DFT results

formula	case	method	¹³C Fermi contact term a [MHz]	dipolar part of the ¹³C hyperfine interaction, (A∥ − A$_{iso}$)/2 [MHz]	Voronoi atomic spin population ρ [electrons]
cubic diamond (C)	N$_{C}$–As$_{C}$, charge +1, spin 1/2, about Cs symmetry, nucleus: C with 4 C at 1.53 to 1.55 Å, 2.34 Å from the atom with the most spin	PBEsol on HSE06 geometries	22.5	2.15	0.021